According to r²SCAN ΔSCF on r²SCAN+rVV10 geometries, a surface Zn atom (bonded to 3 O, and to N of the adsorbate; 1.6 Å below the adsorbate-free surface's top heavy atom) beside reacted SiH3(NMe2) (split into C2H8NSi (on O and Zn) and H (on Ga)) on clean a-InGaZnO4 slab (coverage 0.86 per nm²) (remark: its lab check passed, but had no case like this; one small patch, and a learned potential made the glass; its calibration, in a metal, may not carry over; other products may be lower) has a Zn 2p3/2 core-level binding energy (CLBE, from the surface's pre-adsorption vacuum level, aligned to one measured peak) of 1027.28 eV.
At the r²SCAN ΔSCF on r²SCAN+rVV10 geometries level, a surface Zn atom (bonded to 4 O; 1.3 Å below the adsorbate-free surface's top heavy atom; one of 2 alike) beside reacted HBr (split into Br (on Zn) and H (on O)) on hydroxylated wurtzite ZnO(0001), with 5.6 bridging OH per nm² (coverage 0.92 per nm²) (remark: its lab check passed, but had no case like this; the slab has an unscreened polarization field; the slab's own field lowers the top's lines by roughly 0.2 eV against the substrate's; its calibration, in a metal, may not carry over; other products may be lower) shows a Zn 2p3/2 core-level binding energy (CLBE, from the surface's pre-adsorption vacuum level, aligned to one measured peak) of 1024.56 eV.